First-principles data

(110)-oriented silicon in which every top surface atom carries one H atom, etch step (*Si)(*SiH)2SiH + HBr(g) → (*SiH)2SiHBr + *SiH (HBr breaking the Si-Si back bond), 1.25 nm² cell by HSE06-D3(BJ)//r2SCAN+rVV10 with a CCSD(T) cluster correction (remark: not checked against measurements) → reactant adsorption energy (negative if bound) -0.15 eV, ΔE_rxn from isolated reactants to product -0.42 eV
hydroxylated α-cristobalite SiO2(101) with 4.9 single silanols per nm², reaction O-Zr(C5H5)(NMe2)2* + O3 → O-Zr(NMe2)2(C5H5O3)* (oxidant's insertion; following O-H* + ZrCp(NMe2)3 → O-Zr(C5H5)(NMe2)2* + HNMe2; the grafted Zr is bonded to one O of the surface), 1.63 nm² cell by r2SCAN+rVV10 (remark: not checked against measurements; an electron probably moves on adsorption; the surface has already gained unpaired spins) → adsorption energy before reaction (negative if bound) -0.93 eV